Computed values

pristine a-HfO2 after substitution of S for 5.0 O/nm² (1.20 nm² cell) was studied in r2SCAN+rVV10 (remark: a rebuilt layer, which a real surface needn't reach; one patch of a glass that a learned potential made), where its E_VBM − E_vac for the upper half of the slab equals -7.12 eV and its LUMO level of the upper half of the slab relative to vacuum equals -3.76 eV.
Cl-covered AlN(10-10) at a coverage of 4.3 Cl atoms/nm², starting from the clean surface (0.93 nm² cell) was studied in HSE06//r2SCAN+rVV10 (remark: a rebuilt layer, which a real surface needn't reach), where its E_VBM − E_vac for the upper half of the slab equals -7.04 eV and its LUMO level of the upper half of the slab relative to vacuum equals -3.82 eV.
Within r2SCAN+rVV10, the initially clean α-Al2O3(0001) surface after adsorption of 10.2 HF molecules per nm² (1.37 nm² cell) (remark: a rebuilt layer, which a real surface needn't reach) is found to have an E_VBM − E_vac for the upper half of the slab of -7.63 eV and a LUMO level of the upper half of the slab relative to vacuum of -1.78 eV.
fluorinated rutile-type TiO2(110) (restructured, F in on-top and bridging positions) after a surface uptake of 1.7 HF nm⁻² (1.15 nm² cell) was studied in r2SCAN+rVV10 (remark: a rebuilt layer, which a real surface needn't reach; sensitive to the slab's thickness), where its E_VBM − E_vac for the upper half of the slab equals -8.76 eV and its LUMO level of the upper half of the slab relative to vacuum equals -5.72 eV.
Within r2SCAN+rVV10, 4.0 nm⁻² HF adsorbed on β-Si3N4(0001) with 6.0 nm⁻² NH2 and 6.0 nm⁻² NH (1.50 nm² cell) is found to have an E_VBM − E_vac for the upper half of the slab of -4.99 eV and a LUMO level of the upper half of the slab relative to vacuum of -0.57 eV.